Computed values

We ran ωB97M-V//r²SCAN+rVV10 on the reaction Al* + F* + H2O(g) → Al(OH)* + HF(g) at the added Al atom (originally bonded to 5 F) on α-AlF3(01-12) with one added AlF3 unit (1.92 nm² cell) (remark: not checked against measurements) and found that its reaction energy ΔE for taking up the ligand is 0.04 eV. When the reaction Ba(NMe2)* + F* + Ga(NMe2)3(g) → Ba(NMe2)2* + GaF(NMe2)2(g) at a top Ba atom (originally bonded to 7 F) on BaF2 (111) (surface unit cell of 1.48 nm²) is calculated with ωB97M-V//r²SCAN+rVV10 (remark: not checked against measurements), the reaction energy ΔE for taking up the ligand is 1.48 eV. When the reaction Co* + THF(g) → Co(THF)* at the added Co atom (originally bonded to 4 Cl) on CoCl2(10-14) + 1 CoCl2 unit (surface unit cell of 1.49 nm²) is calculated with rev-vdW-DF2//r²SCAN+rVV10 (remark: not checked against measurements), the reaction energy ΔE for taking up the ligand is -1.14 eV. We ran HSE06-D3(BJ)//r²SCAN+rVV10 on the reaction Sn(tfac)2* + F* + Htfac(g) → Sn(tfac)3* + HF(g) (tfac = trifluoroacetylacetonate) at a top Sn atom (originally bonded to 6 F) on SnF4 (001) (surface unit cell of 1.65 nm²) (remark: not checked against measurements; a state may be metastable; crowded by its periodic images) and found that its reaction energy ΔE for taking up the ligand is 0.61 eV. When the reaction Zr* + DME(g) → Zr(DME)* (DME = 1,2-dimethoxyethane) at the added Zr atom (originally bonded to 6 F) on β-ZrF4(100) with one added ZrF4 unit (surface unit cell of 1.54 nm²) is calculated with HSE06-D3(BJ)//r²SCAN+rVV10 (remark: not checked against measurements), the reaction energy ΔE for taking up the ligand is -2.12 eV. We ran r²SCAN+rVV10 on the reaction GaBr* + F* + HBr(g) → GaBr2* + HF(g) at a top Ga atom (originally bonded to 3 N and 3 F) on GaN(0001) with 0.75 ML F (relative to top-layer Ga) (surface unit cell of 1.40 nm²) (remark: not checked against measurements; a state may be metastable; the polar slab has an unscreened field) and found that its reaction energy ΔE for taking up the ligand is -0.56 eV. We ran r²SCAN+rVV10 on the reaction TiH2* + F* + H2(g) → TiH3* + HF(g) at a top Ti atom (originally bonded to 4 O and 2 F) on fluorinated anatase TiO2(101) at 10.3 F/nm² (surface unit cell of 1.16 nm²) (remark: not checked against measurements; a state may be metastable) and found that its reaction energy ΔE for taking up the ligand is 2.70 eV. When the reaction Cr(NMe2)* + F* + Ga(NMe2)3(g) → Cr(NMe2)2* + GaF(NMe2)2(g) at a top Cr atom (originally bonded to 5 F) on CrF3(01-12) slab at its fivefold-coordinated site (surface unit cell of 1.27 nm²) is calculated with r²SCAN+rVV10 (remark: not checked against measurements; a ligand is more a radical than an anion; a state may be metastable; another spin state is close in energy; electrons also move or pair; includes a change of distant moments; its electronic state is in doubt), the reaction energy ΔE for taking up the ligand is 0.30 eV. We ran HSE06-D3(BJ)//r²SCAN+rVV10 on the reaction Hf* + F* + H2O(g) → Hf(OH)* + HF(g) at a top Hf atom (originally bonded to 6 F; already out on the surface, 6.3 Å from its lattice site) on fluorinated m-HfO2(-111), F areal density 18.3 × 10¹⁴ cm⁻² (for a reconstructed variant of the surface, lateral cell area 1.31 nm²) (remark: not checked against measurements; the surface has many rebuilt forms, and lower ones may exist; the surface is metastable, as it has a lower form) and found that its reaction energy ΔE for taking up the ligand is 0.35 eV. We ran r²SCAN+rVV10 on the reaction Sn* + F* + Hacnac(g) → Sn(acnac)* + HF(g) (acnac = 4-iminopent-2-en-2-olate) at a top Sn atom (originally bonded to 5 O and 1 F) on fluorinated (110) face of rutile-phase SnO2 carrying 9.3 fluorine atoms per square nanometer (surface unit cell of 1.29 nm²) (remark: not checked against measurements; a state may be metastable; sensitive to the slab's thickness) and found that its reaction energy ΔE for taking up the ligand is 0.01 eV. When the reaction Hf(PMe3)* + PMe3(g) → Hf(PMe3)2* at a top Hf atom (originally bonded to 6 F) on amorphous HfOF2 (a-HfOF2) (surface unit cell of 1.39 nm²) is calculated with RPBE//r²SCAN+rVV10 (remark: not checked against measurements; a state may be metastable; one site of one small amorphous model), the reaction energy ΔE for taking up the ligand is 0.66 eV. When the reaction CdI* + F* + SiI4(g) → CdI2* + SiFI3(g) at a top Cd atom (originally bonded to 7 F) on CdF2 (111) (surface unit cell of 1.50 nm²) is calculated with ωB97M-V//r²SCAN+rVV10 (remark: not checked against measurements; a state may be metastable), the reaction energy ΔE for taking up the ligand is -1.63 eV. We ran RPBE//r²SCAN+rVV10 on the reaction AlCl3(PMe3)* + PMe3(g) → AlCl3(PMe3)2* at a top Al atom (originally bonded to 3 O) on bare amorphous Al2O3 (1.11 nm² cell) (remark: not checked against measurements; a state may be metastable; crowded by its periodic images; one patch of a glass that a learned potential made) and found that its reaction energy ΔE for taking up the ligand is 0.72 eV. We ran ωB97M-V//r²SCAN+rVV10 on the reaction Fe* + CH3OH(g) → Fe(OCH3)* + H* (on O) at a top Fe atom (originally bonded to 5 O) on bare (01-12) surface of α-Fe2O3 (surface unit cell of 1.35 nm²) (remark: not checked against measurements) and found that its reaction energy ΔE for taking up the ligand is -1.37 eV. When the reaction La(N2H4)* + N2H4(g) → La(N2H4)2* at a top La atom (originally bonded to 8 Cl) on LaCl3 (10-10) (surface unit cell of 1.96 nm²) is calculated with RPBE//r²SCAN+rVV10 (remark: not checked against measurements; a state may be metastable), the reaction energy ΔE for taking up the ligand is -0.18 eV. When the reaction Zn(N2H4)* + N2H4(g) → Zn(N2H4)2* at a top Zn atom (originally bonded to 5 F) on ZnF2(110) (1.65 nm² cell) is calculated with RPBE//r²SCAN+rVV10 (remark: not checked against measurements; a state may be metastable), the reaction energy ΔE for taking up the ligand is -0.22 eV.